First-principles data

TaCoCuAl (space group F-43m), (110) surface, 4.2 Å film | HISS+SOC | electron affinity 4.58 eV
H2MnOCl2 (space group Pnma), (100) surface plane, 13.3 Å thick film | DFT-PBEsol | electron affinity 3.66 eV
MgZn2O3 (space group Cc), (010) surface plane, 14.5 Å thick film | DFT-PBEsol | electron affinity 4.01 eV
AgCd2AlO4 (space group I-42m), (100) surface plane, 5.1 Å thick film | r²SCAN+rVV10 | electron affinity 5.20 eV
CsNaPH (space group P3m1), (11-20) surface plane, 15.2 Å thick film | hybrid DFT (HSE06) | electron affinity 1.69 eV
BaGaAlTe4 (space group P4/nbm), (100) surface plane, 12.6 Å thick film | HSE12 | electron affinity 3.66 eV
BeCd3Te4 (space group I-42m), (100) surface plane, 12.5 Å thick film | hybrid DFT (HSE06) | electron affinity 4.45 eV
indium phosphide, (110)-oriented slab, roughly 10 angstroms thick | rMS-RPBEl | electron affinity 3.91 eV
ordered RbCl0.8I0.2 (space group C2/m), (010) surface plane, 9.4 Å thick film | DFT (r2SCAN) | electron affinity 1.09 eV
WSTe, molybdenum dopant on a tungsten site (MoW) (6-fold site) in a sheet, substituted fraction x = 1/12 | r²SCAN+D3(BJ) | electron affinity 3.78 eV
Cs2SrZn2Se4 (space group C2/m), (010) surface plane, 8.5 Å thick film | hybrid DFT (HSE06) | electron affinity 2.39 eV
titanium dichloride (space group R3m), nanosheet, thickness of 2 layers | DFT (LDA) | electron affinity 3.64 eV